Simulation summary

Be$_{2}$Cd$_{2}$SeTe$_{3}$ (C2) by DFT (PBEsol) → mean distance from the Be site to its 4 nearest neighbours 2.392 Å